When Cu₂ZnSnTe₂Se₂ [C2, #5] is calculated with r2SCAN+rVV10, the rms displacement along one axis at 298 K (Cu) is 0.132 Å, the rms displacement along one axis at 298 K (Zn) is 0.120 Å, the rms displacement along one axis at 298 K (Sn) is 0.103 Å, the rms displacement along one axis at 298 K (Te) is 0.104 Å and the rms displacement along one axis at 298 K (Se) is 0.105 Å.
When MgCdTe₂ [P3m1, #156] is calculated with r2SCAN+rVV10, the rms displacement along one axis at 298 K (Mg) is 0.148 Å, the rms displacement along one axis at 298 K (Cd) is 0.158 Å and the rms displacement along one axis at 298 K (Te) is 0.138 Å.
We ran DFT (r2SCAN) on Sr2YGaS5 [Cmc21] and found that its rms displacement along one axis at 298 K (Sr) is 0.107 Å, its rms displacement along one axis at 298 K (Y) is 0.089 Å, its rms displacement along one axis at 298 K (Ga) is 0.096 Å and its rms displacement along one axis at 298 K (S) is 0.097 Å.
When HgCd₂SeS₂ [Cmc2₁, #36] is calculated with r2SCAN+rVV10, the rms displacement along one axis at 298 K (Hg) is 0.186 Å, the rms displacement along one axis at 298 K (Cd) is 0.146 Å, the rms displacement along one axis at 298 K (Se) is 0.140 Å and the rms displacement along one axis at 298 K (S) is 0.129 Å.
When RhF4 [Fdd2] is calculated with DFT (r2SCAN), the rms displacement along one axis at 298 K (Rh) is 0.089 Å and the rms displacement along one axis at 298 K (F) is 0.122 Å.
We ran r2SCAN+rVV10 on AsTeCl [P3m1, #156] and found that its rms displacement along one axis at 298 K (As) is 0.114 Å, its rms displacement along one axis at 298 K (Te) is 0.105 Å and its rms displacement along one axis at 298 K (Cl) is 0.140 Å.
When Cu₂HgSiSeS₃ [Cm, #8] is calculated with DFT (r2SCAN), the rms displacement along one axis at 298 K (Cu) is 0.131 Å, the rms displacement along one axis at 298 K (Hg) is 0.143 Å, the rms displacement along one axis at 298 K (Si) is 0.086 Å, the rms displacement along one axis at 298 K (Se) is 0.098 Å and the rms displacement along one axis at 298 K (S) is 0.098 Å.
When Zn₂MnO₃ [Cc, #9] is calculated with r2SCAN+U, the rms displacement along one axis at 298 K (Zn) is 0.092 Å, the rms displacement along one axis at 298 K (Mn) is 0.096 Å and the rms displacement along one axis at 298 K (O) is 0.091 Å.